Relaxed structures from a DFT study of these cases:
- N on Si's site with added H near the interface of Si4O5N2 on Si(001)
- N on Si's site near the interface of Si4O5N2 on Si(001)

They can include metastable forms and reference structures, such as a clean host or a free molecule. Learned potentials proposed many of the starting structures, and made any amorphous part.

A periodic cell (H7N23O54Si153, charge +2), relaxed in r2SCAN:
237
Lattice="11.5491 0 0 0 11.5491 0 -0.5436 -0.5228 28.8671" pbc="T T T"
O 10.913 7.299 0.122
O 3.314 11.34 0.327
O 0.41 11.369 0.308
Si 9.304 3.851 0.547
Si 10.314 11.427 0.499
O 5.169 6.044 0.595
Si 4.956 11.267 0.625
Si 2.2 3.581 0.663
Si 4.588 7.554 0.655
Si 5.192 3.301 0.819
Si 9.477 7.457 0.976
Si 2.288 7.609 1.02
Si 1.859 11.371 1.127
Si 9.573 1.804 1.808
O 5.563 8.092 1.847
Si 5.487 5.25 2.035
Si 1.812 5.547 2.033
Si 9.566 9.587 1.956
Si 5.494 1.477 2.135
Si 1.856 1.846 2.245
Si 9.399 5.528 2.209
Si 5.548 9.683 2.29
Si 1.837 9.444 2.39
Si 7.594 1.74 3.265
Si 11.365 1.876 3.414
Si 7.411 5.619 3.408
Si 11.416 5.576 3.425
Si 7.631 9.672 3.395
Si 3.672 5.577 3.515
Si 11.351 9.472 3.516
Si 3.717 1.742 3.645
Si 3.709 9.59 3.754
Si 7.514 3.672 4.737
Si 7.513 7.625 4.702
Si 11.374 -0.083 4.79
Si 7.592 -0.044 4.831
Si 11.37 7.514 4.81
Si 3.724 3.705 4.933
Si 11.393 3.723 4.861
Si 3.718 7.531 4.881
Si 3.664 -0.08 5.077
Si 9.422 7.55 6.132
Si 9.489 -0.085 6.204
Si 1.761 3.705 6.243
Si 5.674 3.698 6.239
Si 9.43 3.725 6.167
Si 1.75 7.551 6.186
Si 5.661 7.575 6.194
Si 1.68 -0.093 6.266
Si 5.678 -0.093 6.264
Si 9.436 5.656 7.544
Si 1.723 9.488 7.538
Si 9.462 9.489 7.51
Si 1.738 1.807 7.626
Si 5.659 1.807 7.647
Si 9.468 1.822 7.579
Si 1.76 5.652 7.585
Si 5.672 5.656 7.577
Si 5.642 9.492 7.576
Si 3.709 5.669 8.93
Si 11.367 5.666 8.931
Si 3.659 9.511 8.88
Si 7.574 9.485 8.93
Si 11.372 9.499 8.906
Si 3.686 1.812 8.951
Si 7.588 1.785 9.003
Si 11.372 1.812 8.968
Si 7.566 5.661 8.972
Si 7.596 -0.178 10.345
Si -0.158 -0.141 10.3
Si 3.696 -0.137 10.266
Si -0.182 3.736 10.301
Si 3.657 3.745 10.312
Si 7.555 3.735 10.324
Si -0.156 7.612 10.293
Si 3.671 7.619 10.285
Si 7.583 7.594 10.337
Si 5.613 -0.175 11.631
Si 1.788 -0.105 11.638
Si 5.601 3.716 11.638
Si 5.605 7.666 11.628
Si 9.531 -0.211 11.74
Si 9.476 3.704 11.683
Si 1.71 3.771 11.696
Si 1.748 7.618 11.693
Si 9.526 7.618 11.71
Si 5.509 5.706 12.883
Si 5.594 1.745 12.957
Si 1.742 1.813 13.019
Si 9.423 1.756 13.021
Si 9.543 5.658 12.988
Si 1.881 9.566 13.045
Si 1.644 5.699 13.099
Si 5.706 9.535 13.107
Si 9.625 9.45 13.229
Si 7.504 5.784 14.051
Si 3.698 1.799 14.337
Si 3.629 5.699 14.325
Si -0.207 1.726 14.36
Si 7.474 1.697 14.361
Si 3.779 9.49 14.468
Si 7.638 9.628 14.534
Si -0.258 5.572 14.613
Si 0.119 9.485 14.585
Si 7.308 3.836 15.249
Si 7.551 7.55 15.593
Si 3.671 3.752 15.671
Si -0.18 -0.112 15.814
Si 3.757 -0.069 15.765
Si 11.224 3.528 15.839
Si 3.493 7.527 15.806
N 11.167 6.728 15.997
Si 7.624 -0.014 16.063
Si 0.973 7.884 16.26
Si 9.019 3.666 16.727
Si 9.604 7.022 16.711
Si 5.61 4.445 16.787
Si 5.672 6.829 16.943
Si 1.771 0.137 17
H 1.837 1.758 16.978
Si 1.75 3.399 16.969
Si 5.564 -0.019 17.288
N 9.037 5.333 17.446
Si 9.668 -0.041 17.473
H 8.028 5.507 17.553
O 8.24 2.636 17.772
O 1.028 8.304 17.857
O 5.307 10.111 18.125
O 6.064 3.963 18.324
N 5.592 1.339 18.439
N 9.769 7.556 18.358
O 9.511 10.165 18.376
O 2.009 3.651 18.544
O 6.289 6.897 18.476
O 10.209 1.093 18.557
Si 6.841 2.563 18.626
Si 9.638 5.971 18.983
O 3.254 8.692 19.264
Si 1.81 -0.012 19.367
O 11.032 5.284 19.371
Si 1.623 8.473 19.378
Si 9.374 8.901 19.372
Si 4.341 9.904 19.44
N 3.518 -0.119 19.597
Si 4.507 1.287 19.825
N 1.005 1.499 19.948
Si 7.085 7.061 19.89
N 7.775 8.652 19.941
N 1.101 10.049 19.967
Si 10.821 1.315 20.066
O 7.344 2.325 20.128
Si 1.915 3.027 20.066
N 8.423 5.914 20.123
O 1.207 7.114 20.258
N 3.462 2.503 20.599
O 7.478 -0.319 20.728
Si 0.387 5.703 20.683
O 10.359 9.006 20.703
O 5.338 9.598 20.678
O 10.549 -0.011 20.939
O 10.114 2.509 20.897
O 1.318 4.341 20.9
H 6.07 6.865 20.921
Si 6.943 9.721 20.992
Si 7.014 1.16 21.241
Si -0.136 10.192 21.166
N 5.334 1.112 21.365
Si 8.985 5.654 21.744
N 10.741 5.906 21.947
H 2.868 0.51 22.096
Si 3.858 1.589 22.113
O 8.594 4.159 22.208
Si 9.223 2.673 22.277
O 7.988 1.619 22.441
O 8.058 6.733 22.502
O 7.242 9.273 22.526
O 0.565 10.348 22.623
Si 7.188 7.84 23.298
O 5.61 7.437 23.351
O 10.146 2.476 23.568
O 3.933 2.047 23.663
H 1.195 4.701 23.722
Si 10.962 6.199 23.665
O 10.8 7.782 24.008
Si 1.01 10.887 24.135
H 7.044 4.404 24.301
N 0.848 5.483 24.264
O 3.216 8.112 24.325
O 2.511 -0.064 24.363
O 9.617 5.579 24.361
O 0.037 0.557 24.535
Si 4.69 7.526 24.686
Si 3.572 1.036 24.941
Si 10.495 1.673 24.932
N 7.823 7.779 24.882
N 7.093 4.977 25.132
N 0.872 9.495 25.105
Si 8.372 6.107 25.277
Si 10.896 8.769 25.309
O 4.913 0.274 25.421
O 4.585 6.04 25.364
O 9.782 9.929 25.408
Si 2.188 8.513 25.538
O 9.224 0.934 25.605
N 5.37 8.636 25.812
Si 1.339 5.553 25.933
O 11.059 2.771 25.96
Si 7.053 8.851 26.02
N 7.273 10.572 26.016
O 3.02 1.948 26.152
Si 5.723 5.157 26.15
O 1.8 7.079 26.189
Si 8.904 11.026 26.241
O 2.463 4.465 26.353
Si 5.935 -0.065 26.657
O 10.878 7.907 26.667
O 2.949 9.383 26.656
N 5.091 3.685 26.779
N 8.866 6.164 26.896
Si 3.395 3.302 27.008
N -0.005 5.253 26.973
Si 4.449 9.117 27.171
O 6.493 1.318 27.296
Si -0.39 3.614 27.333
O 6.292 6.046 27.395
Si 10.454 6.511 27.388
O 7.465 8.389 27.526
O 9.24 11.01 27.831
Si 6.074 2.771 27.922
Si 7.63 6.801 27.919
N 5.1 10.554 27.878
O 0.71 2.852 28.224
O 4.388 7.905 28.221
O 9.863 3.585 28.262
O 7.416 3.471 28.489
H 1.213 7.325 28.534
N 3.187 3.017 28.726

A periodic cell (H7N23O54Si153, charge +2), relaxed in r2SCAN:
237
Lattice="11.5491 0 0 0 11.5491 0 -0.5436 -0.5228 28.8671" pbc="T T T"
O 10.916 7.3 0.125
O 3.317 11.341 0.326
O 0.412 11.371 0.307
Si 9.308 3.852 0.547
Si 10.317 11.429 0.501
O 5.171 6.045 0.594
Si 4.959 11.268 0.625
Si 2.203 3.581 0.664
Si 4.59 7.555 0.654
Si 5.195 3.301 0.821
Si 9.479 7.46 0.979
Si 2.291 7.61 1.021
Si 1.862 11.372 1.127
Si 9.576 1.805 1.809
O 5.567 8.093 1.844
Si 5.489 5.251 2.035
Si 1.814 5.548 2.033
Si 9.569 9.59 1.958
Si 5.497 1.477 2.136
Si 1.858 1.847 2.245
Si 9.402 5.53 2.209
Si 5.55 9.684 2.29
Si 1.839 9.446 2.39
Si 7.597 1.741 3.267
Si 11.367 1.878 3.415
Si 7.413 5.62 3.408
Si 11.419 5.579 3.425
Si 7.633 9.674 3.395
Si 3.674 5.578 3.515
Si 11.354 9.474 3.517
Si 3.719 1.743 3.646
Si 3.711 9.591 3.754
Si 7.516 3.674 4.738
Si 7.516 7.626 4.701
Si 11.376 -0.08 4.791
Si 7.594 -0.043 4.831
Si 11.372 7.516 4.811
Si 3.726 3.706 4.934
Si 11.396 3.725 4.862
Si 3.72 7.533 4.882
Si 3.666 -0.078 5.078
Si 9.424 7.553 6.133
Si 9.49 -0.082 6.205
Si 1.763 3.707 6.245
Si 5.677 3.7 6.24
Si 9.432 3.728 6.167
Si 1.752 7.553 6.187
Si 5.664 7.577 6.193
Si 1.681 -0.09 6.267
Si 5.681 -0.091 6.264
Si 9.438 5.659 7.545
Si 1.724 9.491 7.54
Si 9.463 9.492 7.511
Si 1.739 1.809 7.629
Si 5.662 1.809 7.646
Si 9.469 1.825 7.58
Si 1.762 5.655 7.586
Si 5.674 5.659 7.578
Si 5.645 9.493 7.575
Si 3.712 5.672 8.93
Si 11.369 5.668 8.932
Si 3.662 9.514 8.877
Si 7.575 9.488 8.932
Si 11.372 9.501 8.909
Si 3.69 1.815 8.951
Si 7.589 1.789 9.005
Si 11.372 1.815 8.97
Si 7.568 5.665 8.974
Si 7.598 -0.175 10.347
Si -0.158 -0.138 10.302
Si 3.702 -0.135 10.264
Si -0.183 3.739 10.303
Si 3.662 3.748 10.312
Si 7.556 3.739 10.326
Si -0.157 7.613 10.296
Si 3.672 7.625 10.283
Si 7.584 7.596 10.339
Si 5.616 -0.168 11.635
Si 1.794 -0.101 11.633
Si 5.603 3.722 11.642
Si 5.605 7.672 11.626
Si 9.53 -0.207 11.744
Si 9.476 3.709 11.687
Si 1.713 3.77 11.691
Si 1.75 7.62 11.691
Si 9.526 7.615 11.716
Si 5.507 5.716 12.883
Si 1.748 1.813 13.015
Si 5.599 1.751 12.964
Si 9.426 1.76 13.023
Si 9.541 5.658 13
Si 1.888 9.571 13.039
Si 1.649 5.697 13.091
Si 5.714 9.539 13.109
Si 9.626 9.45 13.231
Si 7.495 5.789 14.062
Si 3.7 1.816 14.34
Si 3.626 5.701 14.326
Si -0.199 1.738 14.353
Si 7.48 1.714 14.367
Si 3.784 9.498 14.463
Si 7.644 9.621 14.545
Si -0.241 5.558 14.61
Si 0.124 9.504 14.578
Si 7.281 3.848 15.261
Si 7.539 7.548 15.621
Si 3.661 3.763 15.689
Si -0.181 -0.099 15.809
Si 3.761 -0.059 15.758
Si 11.181 3.515 15.844
Si 3.508 7.537 15.802
N 11.182 6.757 15.962
Si 7.627 -0.009 16.058
Si 0.992 7.895 16.221
Si 9.573 6.88 16.654
Si 8.971 3.764 16.753
Si 5.603 4.451 16.809
Si 1.773 0.148 16.99
H 1.831 1.763 16.979
Si 1.718 3.411 16.963
Si 5.664 6.82 16.958
Si 5.571 -0.01 17.277
N 9.155 5.356 17.411
Si 9.665 -0.042 17.468
O 8.238 2.685 17.791
O 0.992 8.248 17.876
O 5.322 10.114 18.111
H 10.944 7.734 18.319
N 5.602 1.337 18.438
O 6.02 3.959 18.35
N 9.925 7.554 18.385
O 9.531 10.146 18.373
O 1.991 3.65 18.543
O 6.183 6.934 18.518
O 10.196 1.081 18.565
Si 6.838 2.581 18.63
Si 9.629 5.856 18.936
O 3.264 8.685 19.228
Si 1.817 -0.015 19.353
O 11.048 5.272 19.404
Si 1.65 8.465 19.389
Si 9.355 8.931 19.414
Si 4.352 9.901 19.416
N 3.524 -0.129 19.587
Si 4.514 1.28 19.816
N 1.01 1.491 19.944
Si 7.064 7.019 19.878
N 7.768 8.621 19.913
N 1.111 10.036 19.963
Si 10.826 1.31 20.062
O 7.343 2.319 20.131
Si 1.921 3.023 20.062
N 8.435 5.914 20.098
O 1.212 7.113 20.268
N 3.468 2.491 20.593
O 7.479 -0.339 20.71
Si 0.399 5.691 20.707
O 10.36 9.01 20.716
O 5.336 9.574 20.66
O 10.56 -0.017 20.938
O 10.124 2.503 20.896
O 1.338 4.334 20.917
H 6.096 6.827 20.951
Si 6.935 9.704 20.973
Si 7.018 1.145 21.231
Si -0.117 10.195 21.172
N 5.337 1.092 21.359
Si 8.996 5.654 21.728
N 10.748 5.906 21.957
H 2.871 0.498 22.092
Si 3.862 1.577 22.106
O 8.6 4.157 22.187
Si 9.223 2.668 22.27
O 7.997 1.602 22.43
O 8.068 6.727 22.492
O 7.249 9.254 22.5
O 0.583 10.346 22.624
O 5.614 7.433 23.348
Si 7.193 7.829 23.291
O 10.14 2.479 23.568
O 3.939 2.041 23.655
H 1.184 4.687 23.735
Si 10.963 6.196 23.675
O 10.804 7.78 24.015
Si 1.016 10.89 24.14
H 7.047 4.401 24.305
N 0.852 5.481 24.268
O 3.22 8.112 24.323
O 2.516 -0.062 24.367
O 9.618 5.574 24.366
O 0.038 0.559 24.526
Si 4.694 7.525 24.685
Si 3.579 1.039 24.939
Si 10.497 1.676 24.93
N 7.828 7.778 24.875
N 7.095 4.978 25.133
N 0.876 9.497 25.107
Si 8.374 6.106 25.279
Si 10.901 8.77 25.315
O 4.919 0.277 25.42
O 4.588 6.041 25.364
O 9.786 9.93 25.41
Si 2.194 8.514 25.538
O 9.229 0.935 25.606
N 5.375 8.636 25.808
Si 1.343 5.554 25.937
O -0.485 2.773 25.956
Si 7.057 8.852 26.015
N 7.278 10.573 26.013
O 3.026 1.953 26.147
Si 5.726 5.158 26.152
O 1.803 7.081 26.188
Si 8.908 11.027 26.244
O 2.468 4.468 26.357
Si 5.94 -0.064 26.657
O 10.883 7.909 26.673
O 2.955 9.385 26.653
N 5.095 3.686 26.781
N 8.87 6.166 26.898
Si 3.4 3.304 27.01
N -0.001 5.254 26.975
Si 4.455 9.117 27.17
O 6.497 1.319 27.296
Si -0.387 3.614 27.333
O 6.296 6.049 27.394
Si 10.458 6.512 27.392
O 7.47 8.39 27.521
O 9.242 11.011 27.832
Si 6.077 2.771 27.924
Si 7.633 6.804 27.921
N 5.105 10.554 27.878
O 0.714 2.852 28.223
O 4.391 7.904 28.218
O 9.864 3.582 28.259
O 7.42 3.473 28.489
H 1.214 7.325 28.536
N 3.19 3.016 28.727

A periodic cell (H7N23O54Si153, charge +2), relaxed in r2SCAN:
237
Lattice="11.5491 0 0 0 11.5491 0 -0.5436 -0.5228 28.8671" pbc="T T T"
O 10.911 7.303 0.129
O 3.312 11.34 0.325
O 0.408 11.37 0.306
Si 9.3 3.852 0.545
Si 10.313 11.43 0.504
O 5.165 6.045 0.59
Si 4.954 11.271 0.624
Si 2.195 3.579 0.663
Si 4.587 7.556 0.653
Si 5.185 3.3 0.818
Si 9.475 7.462 0.985
Si 2.288 7.608 1.02
Si 1.858 11.37 1.127
Si 9.572 1.806 1.809
O 5.569 8.093 1.838
Si 5.484 5.25 2.031
Si 1.811 5.546 2.032
Si 9.566 9.59 1.962
Si 5.493 1.478 2.135
Si 1.854 1.845 2.245
Si 9.399 5.527 2.208
Si 5.55 9.684 2.287
Si 1.836 9.444 2.389
Si 7.594 1.739 3.266
Si 11.364 1.875 3.416
Si 7.41 5.615 3.405
Si 11.416 5.574 3.425
Si 7.63 9.671 3.396
Si 3.671 5.575 3.514
Si 11.353 9.47 3.519
Si 3.716 1.74 3.646
Si 3.71 9.588 3.751
Si 7.515 3.67 4.738
Si 7.515 7.621 4.699
Si 11.375 -0.084 4.792
Si 7.593 -0.046 4.831
Si 11.371 7.511 4.812
Si 3.726 3.703 4.934
Si 11.395 3.721 4.863
Si 3.72 7.529 4.879
Si 3.666 -0.083 5.075
Si 9.423 7.547 6.133
Si 9.49 -0.088 6.206
Si 1.764 3.702 6.245
Si 5.676 3.695 6.24
Si 9.431 3.723 6.168
Si 1.752 7.547 6.186
Si 5.664 7.57 6.19
Si 1.682 -0.096 6.266
Si 5.68 -0.096 6.262
Si 9.438 5.653 7.546
Si 1.725 9.484 7.538
Si 9.463 9.486 7.513
Si 1.742 1.802 7.628
Si 5.664 1.803 7.645
Si 9.471 1.819 7.58
Si 1.763 5.649 7.586
Si 5.676 5.653 7.577
Si 5.646 9.486 7.571
Si 3.693 1.805 8.95
Si 3.714 5.665 8.93
Si 11.371 5.661 8.933
Si 3.665 9.504 8.874
Si 7.573 9.479 8.931
Si 11.375 9.493 8.908
Si 7.591 1.782 9.004
Si 11.375 1.807 8.969
Si 7.568 5.658 8.976
Si 7.597 -0.184 10.345
Si -0.154 -0.146 10.3
Si 3.709 -0.147 10.261
Si -0.179 3.73 10.301
Si 3.667 3.738 10.309
Si 7.559 3.731 10.327
Si -0.153 7.606 10.297
Si 3.675 7.617 10.283
Si 7.585 7.59 10.342
Si 5.619 -0.179 11.639
Si 1.801 -0.117 11.628
Si 5.605 3.712 11.643
Si 5.605 7.662 11.631
Si 9.481 3.702 11.686
Si 1.721 3.761 11.686
Si 1.755 7.611 11.692
Si 9.53 7.61 11.716
Si 9.53 11.326 11.738
Si 5.512 5.703 12.887
Si 5.598 1.742 12.969
Si 9.42 1.745 13.011
Si 1.761 1.799 13.003
Si 9.547 5.653 12.997
Si 1.891 9.56 13.043
Si 1.66 5.684 13.089
Si 5.723 9.528 13.114
Si 9.634 9.443 13.236
Si 7.502 5.782 14.057
Si -0.193 1.701 14.318
Si 3.631 5.694 14.334
Si 7.481 1.698 14.369
Si 3.697 1.811 14.352
Si 3.791 9.487 14.462
Si -0.228 5.559 14.6
Si 0.135 9.489 14.591
Si 7.653 9.595 14.551
Si 7.285 3.838 15.251
Si 7.6 7.518 15.629
Si 3.667 3.759 15.713
Si -0.179 -0.105 15.809
Si 3.762 -0.072 15.762
Si 11.178 3.487 15.779
Si 3.519 7.532 15.806
N 11.233 6.725 15.971
Si 7.631 -0.029 16.057
Si 1.006 7.886 16.248
Si 8.986 3.737 16.732
Si 9.648 6.907 16.717
Si 5.621 4.459 16.809
Si 1.686 3.385 16.929
Si 1.773 0.131 16.995
H 1.872 1.764 17.044
Si 5.696 6.831 16.953
Si 5.574 -0.026 17.278
N 9.235 5.301 17.401
Si 9.665 -0.056 17.47
O 8.245 2.665 17.776
O 1.043 8.269 17.868
O 5.311 10.111 18.127
O 6.038 3.959 18.348
N 5.605 1.337 18.427
N 9.797 7.523 18.372
O 9.534 10.146 18.376
O 1.719 3.726 18.546
O 6.193 6.941 18.521
O 10.196 1.078 18.565
Si 6.849 2.576 18.619
H -0.007 4.752 18.772
Si 9.511 5.94 18.908
O 3.259 8.689 19.282
Si 1.811 -0.018 19.361
O 11.023 5.25 19.439
Si 1.632 8.481 19.376
Si 9.388 8.873 19.363
Si 4.35 9.903 19.44
N 3.519 -0.12 19.596
Si 4.506 1.293 19.791
Si 7.057 7.061 19.889
N 7.785 8.638 19.942
N 0.993 1.488 19.958
N 1.1 10.045 19.969
Si 10.805 1.295 20.067
O 7.35 2.325 20.124
Si 1.879 3.021 20.052
N 8.396 5.886 20.13
O 1.214 7.107 20.282
N 3.449 2.527 20.532
O 7.466 -0.316 20.728
O 10.367 8.99 20.706
O 5.345 9.595 20.68
Si 0.439 5.74 20.808
O 10.114 2.505 20.895
O 1.319 4.348 20.934
O 10.538 -0.022 20.952
H 6.084 6.864 20.957
Si 6.952 9.717 20.986
Si 7.004 1.166 21.23
Si -0.14 10.182 21.168
N 5.318 1.142 21.342
Si 8.963 5.652 21.747
N 10.728 5.919 21.962
H 2.826 0.567 22.062
Si 3.843 1.62 22.08
O 8.602 4.156 22.215
Si 9.216 2.663 22.276
O 7.976 1.618 22.439
O 8.061 6.738 22.51
O 7.25 9.276 22.523
O 0.567 10.343 22.621
Si 7.187 7.848 23.301
O 5.61 7.442 23.352
O 3.928 2.062 23.637
O 10.145 2.471 23.564
Si 10.944 6.206 23.693
H 1.041 4.589 23.806
O 10.804 7.786 24.023
Si 1.012 10.893 24.128
O 2.515 -0.055 24.34
H 7.041 4.402 24.315
N 0.836 5.473 24.26
O 3.216 8.122 24.318
O 9.601 5.579 24.369
O 0.04 0.562 24.532
Si 4.688 7.534 24.686
Si 3.573 1.049 24.919
Si 10.497 1.675 24.933
N 7.821 7.787 24.885
N 7.083 4.986 25.138
N 0.872 9.506 25.105
Si 8.359 6.116 25.288
Si 10.898 8.781 25.324
O 4.913 0.289 25.406
O 4.578 6.051 25.368
O 9.781 9.937 25.413
Si 2.188 8.521 25.531
O 9.228 0.941 25.611
N 5.367 8.645 25.81
O -0.484 2.784 25.948
Si 1.332 5.555 25.935
Si 7.049 8.861 26.023
N 7.27 10.581 26.014
O 3.017 1.96 26.129
Si 5.714 5.166 26.157
O 1.787 7.084 26.165
Si 8.9 11.033 26.248
O 2.455 4.469 26.353
Si 5.929 -0.055 26.65
O 10.878 7.916 26.678
O 2.945 9.384 26.654
N 5.084 3.692 26.78
N 8.863 6.175 26.903
Si 3.39 3.304 27.004
N -0.01 5.258 26.977
Si 4.446 9.123 27.171
O 6.488 1.327 27.287
Si -0.395 3.617 27.332
O 6.289 6.056 27.396
Si 10.451 6.519 27.396
O 7.46 8.398 27.529
O 9.235 11.014 27.835
Si 6.067 2.776 27.923
Si 7.625 6.811 27.928
N 5.094 10.563 27.872
O 0.702 2.853 28.224
O 9.848 3.578 28.246
O 4.383 7.909 28.217
O 7.408 3.477 28.493
H 1.215 7.32 28.532
N 3.179 3.012 28.72

A periodic cell (H7N23O54Si153, charge +2), relaxed in r2SCAN:
237
Lattice="11.5491 0 0 0 11.5491 0 -0.5436 -0.5228 28.8671" pbc="T T T"
O 10.913 7.292 0.115
O 0.407 11.369 0.335
O 3.316 11.346 0.359
Si 9.304 3.854 0.531
Si 10.307 11.43 0.495
O 5.168 6.042 0.605
Si 4.964 11.276 0.613
Si 2.2 3.581 0.651
Si 4.596 7.556 0.65
Si 5.19 3.298 0.8
Si 9.475 7.456 0.956
Si 2.293 7.608 1.013
Si 1.857 11.375 1.138
Si 9.572 1.81 1.816
O 5.574 8.099 1.842
Si 5.49 5.246 2.039
Si 1.817 5.549 2.046
Si 9.558 9.581 1.961
Si 5.504 1.487 2.143
Si 9.403 5.532 2.205
Si 1.852 1.858 2.263
Si 5.55 9.682 2.305
Si 1.834 9.43 2.402
Si 7.601 1.746 3.273
Si 11.361 1.885 3.419
Si 7.419 5.617 3.408
Si 11.416 5.576 3.424
Si 7.633 9.678 3.408
Si 3.674 5.567 3.519
Si 11.343 9.485 3.517
Si 3.721 1.743 3.644
Si 3.701 9.587 3.761
Si 7.519 3.679 4.75
Si 7.518 7.625 4.709
Si 11.376 -0.079 4.806
Si 7.598 -0.038 4.843
Si 11.377 7.518 4.817
Si 3.727 3.704 4.949
Si 11.395 3.731 4.876
Si 3.726 7.522 4.894
Si 3.671 -0.085 5.086
Si 9.425 7.562 6.138
Si 9.488 -0.071 6.217
Si 5.679 3.703 6.247
Si 9.435 3.733 6.177
Si 1.754 7.56 6.192
Si 5.669 7.582 6.2
Si 1.682 -0.081 6.274
Si 5.684 -0.081 6.27
Si 1.765 3.71 6.252
Si 1.736 9.495 7.549
Si 9.469 9.502 7.518
Si 1.745 1.814 7.64
Si 9.476 1.835 7.591
Si 1.766 5.656 7.594
Si 5.672 5.662 7.584
Si 9.446 5.664 7.55
Si 5.65 9.503 7.579
Si 5.663 1.816 7.656
Si 3.717 5.682 8.937
Si 11.374 5.678 8.94
Si 3.672 9.525 8.885
Si 7.575 9.507 8.935
Si 11.375 9.513 8.912
Si 3.694 1.825 8.962
Si 7.59 1.799 9.007
Si 11.377 1.824 8.978
Si 7.573 5.677 8.973
Si -0.146 -0.128 10.306
Si 3.709 -0.125 10.275
Si -0.172 3.746 10.31
Si 7.558 3.748 10.324
Si 3.658 3.757 10.319
Si -0.146 7.622 10.296
Si 3.678 7.633 10.284
Si 7.592 7.611 10.327
Si 7.606 -0.153 10.353
Si 1.797 -0.086 11.645
Si 5.623 -0.143 11.646
Si 5.607 3.736 11.643
Si 5.619 7.69 11.619
Si 9.537 -0.188 11.747
Si 9.478 3.717 11.685
Si 1.719 3.784 11.71
Si 1.76 7.634 11.694
Si 9.526 7.636 11.709
Si 5.512 5.736 12.869
Si 1.754 1.821 13.031
Si 5.587 1.778 12.981
Si 9.448 1.774 13.033
Si 9.539 5.673 12.977
Si 1.902 9.58 13.041
Si 1.65 5.718 13.095
Si 5.73 9.552 13.098
Si 9.641 9.469 13.225
Si 7.498 5.799 14.057
Si 3.644 5.713 14.319
Si 7.489 1.72 14.368
Si -0.186 1.767 14.389
Si 3.692 1.833 14.383
Si 3.805 9.514 14.457
Si 7.652 9.62 14.542
Si -0.259 5.586 14.604
Si 0.127 9.527 14.577
Si 7.303 3.854 15.254
Si 7.581 7.545 15.621
Si 3.624 3.795 15.695
Si -0.148 -0.091 15.813
Si 3.75 -0.069 15.764
Si 3.519 7.558 15.783
Si -0.296 3.551 15.863
N 11.165 6.819 15.889
Si 7.637 -0.008 16.056
Si 0.984 7.91 16.233
Si 9.016 3.772 16.746
Si 9.61 6.933 16.726
Si 5.604 4.462 16.778
Si 5.685 6.837 16.94
Si 1.788 0.239 17.015
H 1.86 1.73 17.006
Si 1.713 4.098 17.056
H 1.63 5.575 17.249
Si 5.566 -0.016 17.28
N 9.183 5.347 17.378
Si 9.691 -0.044 17.478
O 8.238 2.685 17.756
O 1.041 8.293 17.832
O 5.309 10.106 18.1
O 6.017 3.954 18.313
N 9.808 7.539 18.349
N 5.608 1.331 18.434
O 9.534 10.154 18.362
O 2.071 3.517 18.534
O 6.189 6.948 18.497
O 10.202 1.088 18.568
Si 6.845 2.584 18.611
Si 9.614 5.917 18.909
O 3.259 8.676 19.249
Si 1.812 -0.034 19.347
Si 9.399 8.869 19.344
O 11.002 5.247 19.4
Si 1.626 8.453 19.359
Si 4.346 9.889 19.419
N 3.526 -0.137 19.594
Si 4.511 1.272 19.815
Si 7.085 7.049 19.853
N 7.791 8.637 19.909
N 1.008 1.459 19.985
N 1.107 10.023 19.962
Si 10.832 1.292 20.074
O 7.347 2.326 20.116
Si 1.919 2.99 20.055
N 8.414 5.899 20.091
O 1.208 7.092 20.239
N 3.465 2.473 20.616
O 7.495 -0.329 20.71
Si 0.384 5.68 20.662
O 10.36 8.985 20.699
O 5.354 9.583 20.652
O 10.543 -0.035 20.944
O 10.123 2.489 20.904
O 1.324 4.321 20.887
H 6.111 6.866 20.927
Si 6.961 9.707 20.953
Si -0.135 10.168 21.147
Si 7.024 1.15 21.217
N 5.348 1.091 21.358
Si 8.988 5.642 21.694
N 10.743 5.896 21.944
H 2.903 0.459 22.114
Si 3.87 1.56 22.1
O 8.605 4.155 22.203
Si 9.22 2.665 22.262
O 7.988 1.609 22.43
O 8.079 6.697 22.522
O 7.252 9.253 22.497
O 0.562 10.322 22.62
O 5.616 7.427 23.348
Si 7.199 7.825 23.265
O 10.13 2.472 23.573
Si 10.956 6.188 23.645
O 3.936 2.028 23.66
H 1.318 4.828 23.655
O 10.781 7.773 24.003
Si 1.003 10.87 24.115
H 7.037 4.418 24.285
N 0.849 5.488 24.263
O 3.214 8.105 24.331
O 2.502 -0.083 24.378
O 9.645 5.562 24.4
O 0.029 0.536 24.533
Si 4.693 7.524 24.672
Si 3.566 1.023 24.924
Si 10.495 1.662 24.915
N 7.821 7.773 24.87
N 7.097 4.97 25.13
N 0.868 9.483 25.106
Si 8.377 6.105 25.259
Si 10.893 8.756 25.296
O 4.906 0.263 25.428
O 4.584 6.041 25.365
O 9.779 9.917 25.418
Si 2.183 8.505 25.54
O 9.228 0.932 25.618
N 5.37 8.634 25.807
Si 1.338 5.553 25.921
O -0.477 2.747 25.959
Si 7.056 8.845 26
N 7.275 10.568 26.019
Si 5.727 5.158 26.138
O 3.025 1.935 26.151
O 1.81 7.072 26.212
Si 8.907 11.022 26.234
O 2.459 4.462 26.359
Si 5.938 -0.069 26.646
O 10.877 7.901 26.665
O 2.944 9.376 26.666
N 5.089 3.684 26.775
N 8.857 6.16 26.893
Si 3.395 3.295 26.984
N -0.007 5.247 26.967
Si 4.449 9.114 27.158
O 6.494 1.311 27.299
Si -0.395 3.609 27.312
O 6.284 6.035 27.402
Si 10.448 6.505 27.372
O 7.456 8.387 27.518
O 9.239 11.007 27.835
Si 6.072 2.768 27.903
Si 7.623 6.801 27.901
N 5.098 10.552 27.88
O 0.692 2.854 28.236
O 9.854 3.575 28.245
O 4.395 7.913 28.228
O 7.403 3.468 28.501
H 1.205 7.327 28.535
N 3.183 3.011 28.721
